Q: What does PBEsol + dilute-defect thermodynamics give for Si on Sc's site in ScSi (Cmcm) (remark: not checked against measurements)?
A: The effective (Arrhenius) formation energy at 300 °C (stoichiometric crystal) is 2.62 eV, the effective (Arrhenius) formation energy at 300 °C (0.2 at.% excess Sc) is 6.84 eV and the effective (Arrhenius) formation energy at 300 °C (0.2 at.% excess Si) is 0.00 eV.

Task: estimate the PBEsol + dilute-defect thermodynamics result for Co vacancy in CoSi (P213) (remark: the same calculation in r2SCAN missed its lab check on diffusion in compounds).
Answer: effective (Arrhenius) formation energy at 300 °C (stoichiometric crystal) 1.35 eV, effective (Arrhenius) formation energy at 300 °C (0.2 at.% excess Co) 2.03 eV and effective (Arrhenius) formation energy at 300 °C (0.2 at.% excess Si) 0.00 eV

Task: estimate the r²SCAN + dilute-defect thermodynamics result for the Co self-interstitial in Co1 Si2 (Fm3̄m) (lowest-energy non-dumbbell interstitial found, in an open site) (remark: not checked against measurements).
Answer: effective (Arrhenius) formation energy at 300 °C (stoichiometric crystal) 0.62 eV, effective (Arrhenius) formation energy at 300 °C (0.2 at.% excess Co) 0.00 eV and effective (Arrhenius) formation energy at 300 °C (0.2 at.% excess Si) 1.01 eV

Q: What does r²SCAN + dilute-defect thermodynamics give for Ti vacancy in TiSi2 (Cmcm) (remark: this method missed its lab check on diffusion in compounds)?
A: The effective (Arrhenius) formation energy at 300 °C (stoichiometric crystal) is 0.90 eV, the effective (Arrhenius) formation energy at 300 °C (0.2 at.% excess Si) is 0.00 eV and the effective (Arrhenius) formation energy at 300 °C (0.2 at.% excess Ti) is 2.57 eV.

Task: estimate the RPBE + dilute-defect thermodynamics result for a Si monovacancy in Si1 Ti1 (Pnma) (remark: the same calculation in r2SCAN missed its lab check on diffusion in compounds).
Answer: effective (Arrhenius) formation energy at 300 °C (stoichiometric crystal) 2.09 eV, effective (Arrhenius) formation energy at 300 °C (0.2 at.% excess Si) 3.72 eV and effective (Arrhenius) formation energy at 300 °C (0.2 at.% excess Ti) 0.51 eV

Q: What does RPBE + dilute-defect thermodynamics give for the Al self-interstitial in Al3 Ru2 (I4/mmm) (Al-Al split interstitial at an Al site, axis close to ⟨010⟩) (remark: not checked against measurements; uses lower magnetic states in which it wasn't relaxed)?
A: The effective (Arrhenius) formation energy at 300 °C (stoichiometric crystal) is 4.82 eV, the effective (Arrhenius) formation energy at 300 °C (0.2 at.% excess Al) is 4.12 eV and the effective (Arrhenius) formation energy at 300 °C (0.2 at.% excess Ru) is 5.54 eV.

Q: What does PBEsol + dilute-defect thermodynamics give for Al_Pt–Pt_i defect pair in Al1 Pt1 (P2₁3) (lowest-energy configuration found) (remark: not checked against measurements)?
A: The effective (Arrhenius) formation energy at 300 °C (stoichiometric crystal) is 4.66 eV, the effective (Arrhenius) formation energy at 300 °C (0.2 at.% excess Al) is 3.51 eV and the effective (Arrhenius) formation energy at 300 °C (0.2 at.% excess Pt) is 5.43 eV.

Task: estimate the RPBE + dilute-defect thermodynamics result for a Ti monovacancy in Al2 Ti1 (Cmmm) (a < b setting) (remark: the same calculation in r2SCAN missed its lab check on diffusion in compounds).
Answer: effective (Arrhenius) formation energy at 300 °C (stoichiometric crystal) 1.26 eV, effective (Arrhenius) formation energy at 300 °C (0.2 at.% excess Al) 0.54 eV and effective (Arrhenius) formation energy at 300 °C (0.2 at.% excess Ti) 1.97 eV

Task: estimate the RPBE + dilute-defect thermodynamics result for a Pt monovacancy in Pt2 Si1 (I4/mmm) (remark: the same calculation in r2SCAN missed its lab check on diffusion in compounds).
Answer: effective (Arrhenius) formation energy at 300 °C (stoichiometric crystal) 1.05 eV, effective (Arrhenius) formation energy at 300 °C (0.2 at.% excess Pt) 1.57 eV and effective (Arrhenius) formation energy at 300 °C (0.2 at.% excess Si) 0.16 eV

Q: What does RPBE + dilute-defect thermodynamics give for Ti_Al–Al_i defect pair in Al3 Ti1 (I4/mmm) (most stable configuration found, D0_22 phase) (remark: not checked against measurements)?
A: The effective (Arrhenius) formation energy at 300 °C (stoichiometric crystal) is 3.82 eV, the effective (Arrhenius) formation energy at 300 °C (0.2 at.% excess Al) is 4.73 eV and the effective (Arrhenius) formation energy at 300 °C (0.2 at.% excess Ti) is 2.89 eV.

Task: estimate the RPBE + dilute-defect thermodynamics result for interstitial Sc in Al2Sc (Fd-3m) (Sc-Sc dumbbell on Sc's site, oriented about ⟨1-10⟩) (remark: not checked against measurements).
Answer: effective (Arrhenius) formation energy at 300 °C (stoichiometric crystal) 5.17 eV, effective (Arrhenius) formation energy at 300 °C (0.2 at.% excess Al) 6.09 eV and effective (Arrhenius) formation energy at 300 °C (0.2 at.% excess Sc) 4.26 eV

Task: estimate the RPBE + dilute-defect thermodynamics result for the Al self-interstitial in Al1 Cu3 (Pmmn) (in a void, not a split interstitial, lowest of the non-dumbbell configurations sampled, b > a) (remark: not checked against measurements).
Answer: effective (Arrhenius) formation energy at 300 °C (stoichiometric crystal) 3.28 eV, effective (Arrhenius) formation energy at 300 °C (0.2 at.% excess Al) 3.09 eV and effective (Arrhenius) formation energy at 300 °C (0.2 at.% excess Cu) 3.47 eV

Task: estimate the r²SCAN + dilute-defect thermodynamics result for Mo on Si's site paired with interstitial Si in Mo5Si3 (I4/mcm) (lowest such form found) (remark: not checked against measurements).
Answer: effective (Arrhenius) formation energy at 300 °C (stoichiometric crystal) 5.60 eV, effective (Arrhenius) formation energy at 300 °C (0.2 at.% excess Mo) 5.17 eV and effective (Arrhenius) formation energy at 300 °C (0.2 at.% excess Si) 6.24 eV

Task: estimate the RPBE + dilute-defect thermodynamics result for a Re monovacancy in Al6 Re1 (Cmcm) (remark: the same calculation in r2SCAN missed its lab check on diffusion in compounds).
Answer: effective (Arrhenius) formation energy at 300 °C (stoichiometric crystal) 1.04 eV, effective (Arrhenius) formation energy at 300 °C (0.2 at.% excess Al) 0.04 eV and effective (Arrhenius) formation energy at 300 °C (0.2 at.% excess Re) 2.62 eV

Q: What does r²SCAN + dilute-defect thermodynamics give for the Al self-interstitial in Al3 Pt2 (P3̄m1) (lowest-energy non-dumbbell interstitial found, in an open site) (remark: not checked against measurements)?
A: The effective (Arrhenius) formation energy at 300 °C (stoichiometric crystal) is 1.48 eV, the effective (Arrhenius) formation energy at 300 °C (0.2 at.% excess Al) is 0.74 eV and the effective (Arrhenius) formation energy at 300 °C (0.2 at.% excess Pt) is 2.46 eV.

Task: estimate the RPBE + dilute-defect thermodynamics result for an Al-on-Mo antisite in Al1 Mo3 (Pm3̄n) (remark: not checked against measurements).
Answer: effective (Arrhenius) formation energy at 300 °C (stoichiometric crystal) 1.24 eV, effective (Arrhenius) formation energy at 300 °C (0.2 at.% excess Al) 0.00 eV and effective (Arrhenius) formation energy at 300 °C (0.2 at.% excess Mo) 2.48 eV

Q: What does RPBE + dilute-defect thermodynamics give for a Si monovacancy in Si3 W5 (I4/mcm) (Wyckoff site with multiplicity 8 and point symmetry m.2m) (remark: the same calculation in r2SCAN missed its lab check on diffusion in compounds)?
A: The effective (Arrhenius) formation energy at 300 °C (stoichiometric crystal) is 1.34 eV, the effective (Arrhenius) formation energy at 300 °C (0.2 at.% excess Si) is 1.94 eV and the effective (Arrhenius) formation energy at 300 °C (0.2 at.% excess W) is 1.12 eV.

Q: What does r²SCAN + dilute-defect thermodynamics give for Rh vacancy in Rh2Si (Pnma) (site of multiplicity 4 and symmetry .m., lowest such form found) (remark: this method missed its lab check on diffusion in compounds)?
A: The effective (Arrhenius) formation energy at 300 °C (stoichiometric crystal) is 1.41 eV, the effective (Arrhenius) formation energy at 300 °C (0.2 at.% excess Rh) is 1.88 eV and the effective (Arrhenius) formation energy at 300 °C (0.2 at.% excess Si) is 0.50 eV.

Task: estimate the r²SCAN + dilute-defect thermodynamics result for a Ti monovacancy in Si3 Ti5 (P6₃/mcm) (site of multiplicity 6 and symmetry m2m) (remark: this method missed its lab check on diffusion in compounds; uses lower magnetic states in which it wasn't relaxed).
Answer: effective (Arrhenius) formation energy at 300 °C (stoichiometric crystal) 3.48 eV, effective (Arrhenius) formation energy at 300 °C (0.2 at.% excess Si) 2.51 eV and effective (Arrhenius) formation energy at 300 °C (0.2 at.% excess Ti) 4.08 eV

Task: estimate the PBEsol + dilute-defect thermodynamics result for Si_Pd–Pd_i defect pair in Pd1 Si1 (Pnma) (lowest-energy configuration found) (remark: not checked against measurements).
Answer: effective (Arrhenius) formation energy at 300 °C (stoichiometric crystal) 2.65 eV, effective (Arrhenius) formation energy at 300 °C (0.2 at.% excess Pd) 3.46 eV and effective (Arrhenius) formation energy at 300 °C (0.2 at.% excess Si) 1.82 eV

Task: estimate the r²SCAN + dilute-defect thermodynamics result for Zr on Al's site paired with interstitial Al in Zr4Al3 (P6/mmm) (lowest such form found) (remark: not checked against measurements; uses lower magnetic states in which it wasn't relaxed).
Answer: effective (Arrhenius) formation energy at 300 °C (stoichiometric crystal) 4.98 eV, effective (Arrhenius) formation energy at 300 °C (0.2 at.% excess Al) 5.66 eV and effective (Arrhenius) formation energy at 300 °C (0.2 at.% excess Zr) 4.29 eV

Task: estimate the PBEsol + dilute-defect thermodynamics result for the Mo self-interstitial in Mo3 Si1 (Pm3̄n) (lowest-energy non-dumbbell interstitial found, in an open site) (remark: not checked against measurements).
Answer: effective (Arrhenius) formation energy at 300 °C (stoichiometric crystal) 7.76 eV, effective (Arrhenius) formation energy at 300 °C (0.2 at.% excess Mo) 7.30 eV and effective (Arrhenius) formation energy at 300 °C (0.2 at.% excess Si) 8.21 eV

Task: estimate the RPBE + dilute-defect thermodynamics result for the Al self-interstitial in Al3 Hf1 (I4/mmm) (Al-Al split interstitial at an Al site, axis close to ⟨001⟩, Al3Ti-type (D0_22) structure) (remark: not checked against measurements).
Answer: effective (Arrhenius) formation energy at 300 °C (stoichiometric crystal) 0.98 eV, effective (Arrhenius) formation energy at 300 °C (0.2 at.% excess Al) 0.49 eV and effective (Arrhenius) formation energy at 300 °C (0.2 at.% excess Hf) 1.22 eV

Q: What does RPBE + dilute-defect thermodynamics give for an Al-on-Au antisite in Al1 Au1 (P2₁/m) (monoclinic cell with β = 92°, site of point symmetry m and multiplicity 2, lowest such form identified) (remark: not checked against measurements)?
A: The effective (Arrhenius) formation energy at 300 °C (stoichiometric crystal) is 0.68 eV, the effective (Arrhenius) formation energy at 300 °C (0.2 at.% excess Al) is -0.01 eV and the effective (Arrhenius) formation energy at 300 °C (0.2 at.% excess Au) is 1.80 eV.